DFT results

(331) LiVIr2 surface (Fm-3m, #225) by r2SCAN+rVV10 → work function φ 4.16 eV
Y2RuAl (Fm-3m), (311) surface by r2SCAN → work function φ 3.10 eV
(130) ZrW2B3 surface (Cmcm, #63) by r2SCAN → work function φ 4.24 eV
(114) V6ReFe surface (I4/mmm, #139) by r2SCAN → work function φ 4.68 eV
(111) MnP-type PdSi surface (Pnma, #62) by r2SCAN → work function φ 4.79 eV
(103) Fe2Co3Pd5 surface (P4/mmm, #123) by r2SCAN → work function φ 4.62 eV
(100) gamma-Nb4N3 surface (I4/mmm, #139) by r2SCAN → work function φ 3.10 eV
(101) Mn2Fe7Si3 surface (P2_1/m, #11) by r2SCAN → work function φ 4.32 eV